DFT results

## cubic Al3Sc [Pm-3m], L12 structure, in biaxial tension in (110), equal strains in the plane, free along its normal
DFT-r2SCAN results
remark: past the first instability in r2SCAN
in-plane Cauchy stress (σ1 + σ2)/2 under 14% biaxial strain: 15.2 GPa
in-plane Cauchy stress (σ1 + σ2)/2 under 16% biaxial strain: 15.7 GPa
in-plane Cauchy stress (σ1 + σ2)/2 under 18% biaxial strain: 15.8 GPa
in-plane Cauchy stress (σ1 + σ2)/2 under 20% biaxial strain: 15.8 GPa
in-plane Cauchy stress (σ1 + σ2)/2 under 22% biaxial strain: 15.6 GPa
in-plane Cauchy stress (σ1 + σ2)/2 under 24% biaxial strain: 15.4 GPa

## cubic AlAs [F-43m], in biaxial tension in (100), equal strains in the plane, free along its normal
DFT-r2SCAN results
in-plane Cauchy stress (σ1 + σ2)/2 under 12% biaxial strain: 10.2 GPa
in-plane Cauchy stress (σ1 + σ2)/2 under 14% biaxial strain: 11.4 GPa
in-plane Cauchy stress (σ1 + σ2)/2 under 16% biaxial strain: 12.5 GPa
in-plane Cauchy stress (σ1 + σ2)/2 under 18% biaxial strain: 13.5 GPa
in-plane Cauchy stress (σ1 + σ2)/2 under 20% biaxial strain: 14.2 GPa
in-plane Cauchy stress (σ1 + σ2)/2 under 22% biaxial strain: 14.7 GPa

## cubic NbN [Fm-3m], in biaxial tension in (110), equal strains in the plane, free along its normal
RPBE results
remark: in r2SCAN the structure is unstable, or nearly so, even before it's strained
in-plane Cauchy stress (σ1 + σ2)/2 under 0.8% biaxial strain: 3.46 GPa
in-plane Cauchy stress (σ1 + σ2)/2 under 2% biaxial strain: 8.69 GPa
in-plane Cauchy stress (σ1 + σ2)/2 under 4% biaxial strain: 16.2 GPa
in-plane Cauchy stress (σ1 + σ2)/2 under 6% biaxial strain: 21.7 GPa
in-plane Cauchy stress (σ1 + σ2)/2 under 8% biaxial strain: 24.9 GPa
in-plane Cauchy stress (σ1 + σ2)/2 under 10% biaxial strain: 27.4 GPa

## tetragonal TiAl [P4/mmm], L10 structure, in biaxial tension in (110), equal strains in the plane, free along its normal
DFT-r2SCAN results
remark: past the first instability in r2SCAN
in-plane Cauchy stress (σ1 + σ2)/2 under 6% biaxial strain: 11.9 GPa
in-plane Cauchy stress (σ1 + σ2)/2 under 8% biaxial strain: 14.9 GPa
in-plane Cauchy stress (σ1 + σ2)/2 under 10% biaxial strain: 17.3 GPa
in-plane Cauchy stress (σ1 + σ2)/2 under 12% biaxial strain: 19.2 GPa
in-plane Cauchy stress (σ1 + σ2)/2 under 14% biaxial strain: 20.7 GPa
in-plane Cauchy stress (σ1 + σ2)/2 under 16% biaxial strain: 21.7 GPa

## cubic InAs [F-43m], in biaxial tension in (110), equal strains in the plane, free along its normal
DFT-PBEsol results
in-plane Cauchy stress (σ1 + σ2)/2 under 12% biaxial strain: 8.61 GPa
in-plane Cauchy stress (σ1 + σ2)/2 under 14% biaxial strain: 9.07 GPa
in-plane Cauchy stress (σ1 + σ2)/2 under 16% biaxial strain: 9.33 GPa
in-plane Cauchy stress (σ1 + σ2)/2 under 18% biaxial strain: 9.03 GPa

## tetragonal TaAl3 [I4/mmm], D022 structure, in biaxial tension in (001), equal strains in the plane, free along its normal
DFT-r2SCAN results
in-plane Cauchy stress (σ1 + σ2)/2 under 0.8% biaxial strain: 2.71 GPa
in-plane Cauchy stress (σ1 + σ2)/2 under 2% biaxial strain: 6.36 GPa
in-plane Cauchy stress (σ1 + σ2)/2 under 4% biaxial strain: 11.5 GPa
in-plane Cauchy stress (σ1 + σ2)/2 under 6% biaxial strain: 15.5 GPa
in-plane Cauchy stress (σ1 + σ2)/2 under 8% biaxial strain: 18.6 GPa
in-plane Cauchy stress (σ1 + σ2)/2 under 10% biaxial strain: 21.0 GPa

## rhombohedral GeTe [R3m], polar rhombohedral structure, in biaxial tension in (11-20), equal strains in the plane, free along its normal
DFT-PBEsol results
in-plane Cauchy stress (σ1 + σ2)/2 under 0.8% biaxial strain: 0.75 GPa
in-plane Cauchy stress (σ1 + σ2)/2 under 2% biaxial strain: 1.71 GPa
in-plane Cauchy stress (σ1 + σ2)/2 under 4% biaxial strain: 2.93 GPa
in-plane Cauchy stress (σ1 + σ2)/2 under 6% biaxial strain: 3.83 GPa

## cubic ZrN [Fm-3m], in biaxial tension in (110), equal strains in the plane, free along its normal
DFT-PBEsol results
remark: past the first instability in r2SCAN
in-plane Cauchy stress (σ1 + σ2)/2 under 10% biaxial strain: 37.3 GPa
in-plane Cauchy stress (σ1 + σ2)/2 under 12% biaxial strain: 41.6 GPa
in-plane Cauchy stress (σ1 + σ2)/2 under 14% biaxial strain: 45.1 GPa
in-plane Cauchy stress (σ1 + σ2)/2 under 16% biaxial strain: 47.8 GPa
in-plane Cauchy stress (σ1 + σ2)/2 under 18% biaxial strain: 49.7 GPa
in-plane Cauchy stress (σ1 + σ2)/2 under 20% biaxial strain: 51.0 GPa